DFT results

Pd₄HfTe₅Se₅ (P3m1, #156), neutral Se-site vacancy (V(Se)) (site 1 of 5), 45-atom supercell by HSE06 hybrid DFT → electronic DOS in a window of about ±0.4 eV centered on the Fermi energy 0.329 states/eV per atom
Al₃AuPt₂Zr₃ (P31m, #157), Pt-site Pd (Pd(Pt)), 1-in-6 replacement by r²SCAN+rVV10 → electronic DOS in a window of about ±0.4 eV centered on the Fermi energy 0.482 states/eV per atom
NiPt₉Sc₂ (P4/mmm, #123) by r2SCAN meta-GGA → electronic DOS in a window of about ±0.4 eV centered on the Fermi energy 0.930 states/eV per atom
Zr₂Hf₅C₇ (I4/mmm, #139), C-site N (N(C)) (next to 2 Hf and 4 Zr), doped with 7.14% nitrogen by BEEF-vdW → electronic DOS in a window of about ±0.4 eV centered on the Fermi energy 0.143 states/eV per atom